reaction SiH2Cl2* → SiH2Cl* + Cl* on Si-terminated ZrSi2(021) (axes c < a < b) by harmonic transition-state theory on rev-vdW-DF2 (remark: this method missed its lab check on barriers; DFT didn't follow the whole path) -> log10 of the forward rate coefficient in s⁻¹ at 200 °C 10.3, log10 of the forward rate coefficient in s⁻¹ at 300 °C 10.6, log10 of the forward rate coefficient in s⁻¹ at 400 °C 10.9, common logarithm of the rate constant of the back reaction in s⁻¹ per site, at 300 °C and unit coverages -2.4, log10 of the reactive uptake coefficient per gas-surface collision at T = 300 °C -1.8
Mo(NH3)(PF3)2* → Mo(NH2)(PF3)2* + H* on the Mo/N-terminated β-Mo2N(001) surface by harmonic transition-state theory on rev-vdW-DF2 (remark: this method missed its lab check on barriers) -> log10 of the forward rate coefficient in s⁻¹ at 200 °C 4.7, log10 of the forward rate coefficient in s⁻¹ at 300 °C 6.1, log10 of the forward rate coefficient in s⁻¹ at 400 °C 7.1, common logarithm of the rate constant of the back reaction in s⁻¹ per site, at 300 °C and unit coverages 0.3
the reaction SiCl3CH2CHCH2* → CH2CHCH2* + SiCl3* on Si-terminated IrSi(011) (axes b < a < c) by harmonic transition-state theory on RPBE//rev-vdW-DF2 -> log10 of the forward rate coefficient in s⁻¹ at 200 °C -3.0, log10 of the forward rate coefficient in s⁻¹ at 300 °C 0.0, log10 of the forward rate coefficient in s⁻¹ at 400 °C 2.1, common logarithm of the rate constant of the back reaction in s⁻¹ per site, at 300 °C and unit coverages -7.2, log10 of the reactive uptake coefficient per gas-surface collision at T = 300 °C -18.9
the reaction IrF* → Ir* + F* on Ir(211) precovered with 5.5 H per nm², 1.09 nm² cell by harmonic transition-state theory on optB88-vdW//rev-vdW-DF2 (remark: the same calculation in rev-vdW-DF2 missed its lab check on clean surfaces' barriers) -> log10 of the forward rate coefficient in s⁻¹ at 200 °C 1.2, log10 of the forward rate coefficient in s⁻¹ at 300 °C 3.1, log10 of the forward rate coefficient in s⁻¹ at 400 °C 4.5, common logarithm of the rate constant of the back reaction in s⁻¹ per site, at 300 °C and unit coverages 11.8
reaction SiN(CH3)2* + H* → HN(CH3)2* + Si* on Si-terminated hexagonal MoSi2(10-11) by harmonic transition-state theory on optB88-vdW//rev-vdW-DF2 (remark: the same calculation in rev-vdW-DF2 missed its lab check on barriers; the saddle is only one stage's, and another may be higher; DFT didn't follow the whole path) -> log10 k_fwd (s⁻¹ per site, unit coverages) at 200 °C -1.8, log10 k_fwd (s⁻¹ per site, unit coverages) at 300 °C 0.8, log10 k_fwd (s⁻¹ per site, unit coverages) at 400 °C 2.7, common logarithm of the rate constant of the back reaction in s⁻¹ per site, at 300 °C and unit coverages 5.2
Cl abstraction from adsorbed cyclo[C(CH2CH3)(SiCl3)CHCHCHCH] giving adsorbed cyclo[C(CH2CH3)(SiCl2)CHCHCHCH] and adsorbed Cl on Ru/Si-terminated CsCl-type RuSi(110) by harmonic transition-state theory on r²SCAN+rVV10//rev-vdW-DF2 (remark: the same calculation in rev-vdW-DF2 missed its lab check on barriers) -> log10 of the forward rate coefficient in s⁻¹ at 200 °C 4.9, log10 of the forward rate coefficient in s⁻¹ at 300 °C 6.1, log10 of the forward rate coefficient in s⁻¹ at 400 °C 6.9, common logarithm of the rate constant of the back reaction in s⁻¹ per site, at 300 °C and unit coverages -3.8, log10 of the reactive uptake coefficient per gas-surface collision at T = 300 °C -4.2
Al(CH3)BrCl(ads) → AlBrCl(ads) + CH3(ads) on Al3Ti(110) with Al termination by harmonic transition-state theory on rev-vdW-DF2 (remark: this method missed its lab check on barriers) -> log10 of the forward rate coefficient in s⁻¹ at 200 °C 8.7, log10 of the forward rate coefficient in s⁻¹ at 300 °C 9.3, log10 of the forward rate coefficient in s⁻¹ at 400 °C 9.7, common logarithm of the rate constant of the back reaction in s⁻¹ per site, at 300 °C and unit coverages 11.6, log10 of the reactive uptake coefficient per gas-surface collision at T = 300 °C 0.0
dissociation of adsorbed HN(CH3)2 into N(CH3)2* and H* on Si-terminated TaSi2(10-12) by harmonic transition-state theory on optB88-vdW//rev-vdW-DF2 (remark: the same calculation in rev-vdW-DF2 missed its lab check on barriers) -> log10 of the forward rate coefficient in s⁻¹ at 200 °C 4.5, log10 of the forward rate coefficient in s⁻¹ at 300 °C 6.0, log10 of the forward rate coefficient in s⁻¹ at 400 °C 7.0, common logarithm of the rate constant of the back reaction in s⁻¹ per site, at 300 °C and unit coverages 2.2, log10 of the reactive uptake coefficient per gas-surface collision at T = 300 °C -1.0
Co(CH2CHCH2)(CO)2* fragmentation step giving Co(CH2CHCH2)(CO)* + CO* on an Co(0001) slab by harmonic transition-state theory on RPBE//rev-vdW-DF2 (remark: the saddle has no imaginary mode on a rigid slab) -> log10 of the forward rate coefficient in s⁻¹ at 200 °C 10.7, log10 of the forward rate coefficient in s⁻¹ at 300 °C 11.2, log10 of the forward rate coefficient in s⁻¹ at 400 °C 11.5, common logarithm of the rate constant of the back reaction in s⁻¹ per site, at 300 °C and unit coverages 9.1
the reaction Mo(CO)2(NO)* → Mo(CO)(NO)* + CO* on Mo(110) by harmonic transition-state theory on optB88-vdW//rev-vdW-DF2 (remark: the same calculation in rev-vdW-DF2 missed its lab check on barriers; the barrier may be far too high, as the path may not begin at the reactant's lowest pose) -> log10 of the forward rate coefficient in s⁻¹ at 200 °C 8.1, log10 of the forward rate coefficient in s⁻¹ at 300 °C 9.0, log10 of the forward rate coefficient in s⁻¹ at 400 °C 9.6, common logarithm of the rate constant of the back reaction in s⁻¹ per site, at 300 °C and unit coverages 8.5
*Ru(C2H5) → *Ru + *C2H5 on Ru(0001) by harmonic transition-state theory on optB88-vdW//rev-vdW-DF2 (remark: the same calculation in rev-vdW-DF2 missed its lab check on barriers) -> log10 of the forward rate coefficient in s⁻¹ at 200 °C 6.7, log10 of the forward rate coefficient in s⁻¹ at 300 °C 7.6, log10 of the forward rate coefficient in s⁻¹ at 400 °C 8.3, common logarithm of the rate constant of the back reaction in s⁻¹ per site, at 300 °C and unit coverages 9.3
elementary step SiHOC(CH3)(CHC(CH3)(O))* → SiOC(CH3)(CHC(CH3)(O))* + H* over the Rh(211) slab by harmonic transition-state theory on rev-vdW-DF2 (remark: this method missed its lab check on barriers; a bond is so stretched that an adsorbate may be little more than its pieces) -> log10 of the forward rate coefficient in s⁻¹ at 200 °C 12.8, log10 of the forward rate coefficient in s⁻¹ at 300 °C 12.8, log10 of the forward rate coefficient in s⁻¹ at 400 °C 12.8
AlI3* + CuI* → AlI4* + Cu* on θ-CuAl2(001) (Al termination) by harmonic transition-state theory on RPBE//rev-vdW-DF2 (remark: further bonds break past the saddle) -> log10 k_fwd (s⁻¹ per site, unit coverages) at 200 °C 0.9, log10 k_fwd (s⁻¹ per site, unit coverages) at 300 °C 3.0, log10 k_fwd (s⁻¹ per site, unit coverages) at 400 °C 4.4
the reaction CH3Cl* → CH3* + Cl* on Si-terminated C49-TiSi2(021) (axes a < c < b) by harmonic transition-state theory on RPBE//rev-vdW-DF2 -> log10 of the forward rate coefficient in s⁻¹ at 200 °C 5.9, log10 of the forward rate coefficient in s⁻¹ at 300 °C 7.0, log10 of the forward rate coefficient in s⁻¹ at 400 °C 7.9, common logarithm of the rate constant of the back reaction in s⁻¹ per site, at 300 °C and unit coverages -7.2, log10 of the reactive uptake coefficient per gas-surface collision at T = 300 °C -8.1
reaction AlH(N(CH3)2)2* → Al(N(CH3)2)2* + H* on Al/Sc-terminated Al3Sc(111) by harmonic transition-state theory on RPBE//rev-vdW-DF2 -> log10 of the forward rate coefficient in s⁻¹ at 200 °C 10.6, log10 of the forward rate coefficient in s⁻¹ at 300 °C 11.1, log10 of the forward rate coefficient in s⁻¹ at 400 °C 11.5, common logarithm of the rate constant of the back reaction in s⁻¹ per site, at 300 °C and unit coverages 8.9, log10 of the reactive uptake coefficient per gas-surface collision at T = 300 °C -0.1
CCNH* → CCN* + H* on Ni/Si-terminated NiSi(111) by harmonic transition-state theory on rev-vdW-DF2 (remark: this method missed its lab check on barriers) -> log10 of the forward rate coefficient in s⁻¹ at 200 °C 0.6, log10 of the forward rate coefficient in s⁻¹ at 300 °C 2.9, log10 of the forward rate coefficient in s⁻¹ at 400 °C 4.5, common logarithm of the rate constant of the back reaction in s⁻¹ per site, at 300 °C and unit coverages 0.6
the reaction HCO* → CH* + O* on Cu(111) by harmonic transition-state theory on rev-vdW-DF2 (remark: this method missed its lab check on barriers) -> log10 of the forward rate coefficient in s⁻¹ at 200 °C -3.7, log10 of the forward rate coefficient in s⁻¹ at 300 °C -0.9, log10 of the forward rate coefficient in s⁻¹ at 400 °C 1.0, common logarithm of the rate constant of the back reaction in s⁻¹ per site, at 300 °C and unit coverages 5.2
surface reaction Al(CH3)3Cl(ads) + Rh(PF3)2(ads) → Rh(CH3)(PF3)2(ads) + Al(CH3)2Cl(ads) on Al/Rh-terminated RhAl(110) by harmonic transition-state theory on RPBE//rev-vdW-DF2 (remark: a pose with a barely broken bond is lower; only an estimate, as no saddle converged; further bonds break past the saddle) -> log10 k_fwd (s⁻¹ per site, unit coverages) at 200 °C -3.0, log10 k_fwd (s⁻¹ per site, unit coverages) at 300 °C -0.2, log10 k_fwd (s⁻¹ per site, unit coverages) at 400 °C 1.8
cyclo[CH(SiCl3)CHCHCHCH]* ⟶ (Cp)* + SiCl3* on Mo3Si(110) with Si termination by harmonic transition-state theory on RPBE//rev-vdW-DF2 (remark: the reactant is unbound in this method, so this means little) -> log10 of the forward rate coefficient in s⁻¹ at 200 °C 3.5, log10 of the forward rate coefficient in s⁻¹ at 300 °C 5.1, log10 of the forward rate coefficient in s⁻¹ at 400 °C 6.3
SiH3N(CH3)2* → N(CH3)2* + SiH3* reaction on silicon-terminated MnP-type RhSi(011) (axes b < a < c) by harmonic transition-state theory on rev-vdW-DF2 (remark: this method missed its lab check on barriers; it probably has a faster way to split) -> log10 of the forward rate coefficient in s⁻¹ at 200 °C 5.8, log10 of the forward rate coefficient in s⁻¹ at 300 °C 7.1, log10 of the forward rate coefficient in s⁻¹ at 400 °C 8.0, common logarithm of the rate constant of the back reaction in s⁻¹ per site, at 300 °C and unit coverages 3.5, log10 of the reactive uptake coefficient per gas-surface collision at T = 300 °C 0.0
the reaction CH2OH* → CH2* + OH* on N/Ti-terminated TiN(100) by harmonic transition-state theory on optB88-vdW//rev-vdW-DF2 (remark: the same calculation in rev-vdW-DF2 missed its lab check on barriers) -> log10 of the forward rate coefficient in s⁻¹ at 200 °C 6.8, log10 of the forward rate coefficient in s⁻¹ at 300 °C 8.0, log10 of the forward rate coefficient in s⁻¹ at 400 °C 8.8, common logarithm of the rate constant of the back reaction in s⁻¹ per site, at 300 °C and unit coverages 4.7
decomposition CH3CHCH* → CH3CCH* + H* over Si-terminated PtSi(011), indexed with b < a < c by harmonic transition-state theory on RPBE//rev-vdW-DF2 -> log10 of the forward rate coefficient in s⁻¹ at 200 °C -5.5, log10 of the forward rate coefficient in s⁻¹ at 300 °C -2.4, log10 of the forward rate coefficient in s⁻¹ at 400 °C -0.3, common logarithm of the rate constant of the back reaction in s⁻¹ per site, at 300 °C and unit coverages -2.2
Al(CH3)F(ads) → AlF(ads) + CH3(ads) on RuAl(100) with Al termination by harmonic transition-state theory on rev-vdW-DF2 (remark: this method missed its lab check on barriers) -> log10 of the forward rate coefficient in s⁻¹ at 200 °C 6.4, log10 of the forward rate coefficient in s⁻¹ at 300 °C 7.4, log10 of the forward rate coefficient in s⁻¹ at 400 °C 8.2, common logarithm of the rate constant of the back reaction in s⁻¹ per site, at 300 °C and unit coverages 10.3
surface reaction CH3C(CH2)CH2* + O* ⟶ CH3C(CH)CH2* + OH* on the W(110) slab by harmonic transition-state theory on r²SCAN+rVV10//rev-vdW-DF2 (remark: the same calculation in rev-vdW-DF2 missed its lab check on barriers) -> log10 k_fwd (s⁻¹ per site, unit coverages) at 200 °C -1.7, log10 k_fwd (s⁻¹ per site, unit coverages) at 300 °C 0.9, log10 k_fwd (s⁻¹ per site, unit coverages) at 400 °C 2.7, common logarithm of the rate constant of the back reaction in s⁻¹ per site, at 300 °C and unit coverages 8.2
SiClOH(ads) → OH(ads) + SiCl(ads) on Mo5Si3(110) with Si termination by harmonic transition-state theory on rev-vdW-DF2 (remark: this method missed its lab check on barriers) -> log10 of the forward rate coefficient in s⁻¹ at 200 °C 3.1, log10 of the forward rate coefficient in s⁻¹ at 300 °C 4.7, log10 of the forward rate coefficient in s⁻¹ at 400 °C 5.9, common logarithm of the rate constant of the back reaction in s⁻¹ per site, at 300 °C and unit coverages 7.0
reaction SiN(C(CH3)(NCH(CH3)2))(CH(CH3)2)* → iPr-amd* + Si* on Si-terminated NiSi2(111), iPr-amd: N,N'-diisopropylacetamidinate by harmonic transition-state theory on rev-vdW-DF2 (remark: this method missed its lab check on barriers) -> log10 of the forward rate coefficient in s⁻¹ at 200 °C 4.6, log10 of the forward rate coefficient in s⁻¹ at 300 °C 6.2, log10 of the forward rate coefficient in s⁻¹ at 400 °C 7.3, common logarithm of the rate constant of the back reaction in s⁻¹ per site, at 300 °C and unit coverages 3.0
CH2N* → HCN* + H* on Al/Ir-terminated IrAl(110) by harmonic transition-state theory on optB88-vdW//rev-vdW-DF2 (remark: the same calculation in rev-vdW-DF2 missed its lab check on barriers) -> log10 of the forward rate coefficient in s⁻¹ at 200 °C 1.3, log10 of the forward rate coefficient in s⁻¹ at 300 °C 3.4, log10 of the forward rate coefficient in s⁻¹ at 400 °C 4.9, common logarithm of the rate constant of the back reaction in s⁻¹ per site, at 300 °C and unit coverages 4.6
the reaction TaH(CH3)3Cl* → Ta(CH3)3Cl* + H* on Al-terminated Al3Ta(110) by harmonic transition-state theory on optB88-vdW//rev-vdW-DF2 (remark: the same calculation in rev-vdW-DF2 missed its lab check on barriers) -> log10 of the forward rate coefficient in s⁻¹ at 200 °C 7.6, log10 of the forward rate coefficient in s⁻¹ at 300 °C 8.6, log10 of the forward rate coefficient in s⁻¹ at 400 °C 9.3, common logarithm of the rate constant of the back reaction in s⁻¹ per site, at 300 °C and unit coverages 9.4
surface reaction SiCH3* + H* → CH4* + Si* on the Co/Si-terminated CoSi(100) surface by harmonic transition-state theory on r²SCAN+rVV10//rev-vdW-DF2 (remark: the same calculation in rev-vdW-DF2 missed its lab check on barriers; the slab's lower magnetic state isn't used) -> log10 k_fwd (s⁻¹ per site, unit coverages) at 200 °C -5.7, log10 k_fwd (s⁻¹ per site, unit coverages) at 300 °C -2.3, log10 k_fwd (s⁻¹ per site, unit coverages) at 400 °C 0.0, common logarithm of the rate constant of the back reaction in s⁻¹ per site, at 300 °C and unit coverages -2.1
the reaction CH3C(CH2)N* → CH3CCH2* + N* on N-terminated ε-TaN(10-11) by harmonic transition-state theory on optB88-vdW//rev-vdW-DF2 (remark: the same calculation in rev-vdW-DF2 missed its lab check on barriers) -> log10 of the forward rate coefficient in s⁻¹ at 200 °C -1.8, log10 of the forward rate coefficient in s⁻¹ at 300 °C 0.9, log10 of the forward rate coefficient in s⁻¹ at 400 °C 2.7, common logarithm of the rate constant of the back reaction in s⁻¹ per site, at 300 °C and unit coverages -1.5
Ti(CH3)Cl3(ads) + AlCl3(ads) → Ti(CH3)Cl2(ads) + AlCl4(ads) on Al-terminated γ-TiAl(110) by harmonic transition-state theory on rev-vdW-DF2 (remark: this method missed its lab check on barriers; further bonds break past the saddle) -> log10 k_fwd (s⁻¹ per site, unit coverages) at 200 °C 5.0, log10 k_fwd (s⁻¹ per site, unit coverages) at 300 °C 6.4, log10 k_fwd (s⁻¹ per site, unit coverages) at 400 °C 7.3, common logarithm of the rate constant of the back reaction in s⁻¹ per site, at 300 °C and unit coverages 12.4